r²SCAN ΔSCF run on α-aluminum(III) oxide (space group R3̄c, no. 167), C atom occupying an Al lattice site next to a Si atom occupying an Al lattice site, charge +2, atom: Si with 6 O at 1.78 to 1.86 Å, part of the defect (remark: such values missed their lab check; the frozen core may make Si's shifts 10 to 20% too large) finished: Si 2p core-level shift with respect to Si_Al in the +1 charge state = -0.28 eV, initial-state term of ΔE_B(Si 2p) (reference: Si on the Al site, defect charge +1) = -0.31 eV, final-state relaxation contribution to the Si 2p BE shift (reference: Si on the Al sublattice at charge +1) = 0.03 eV
scalar-relativistic CCSD(T) run on isolated neutral Rh–Pb atom pair, zero of energy at infinitely separated atoms, lowest electronic state obtained (remark: not checked against measurements) finished: interatomic potential at 0.8 Å = 791.5 eV, interatomic potential at 0.9 Å = 486.1 eV, interatomic potential at 1 Å = 308.8 eV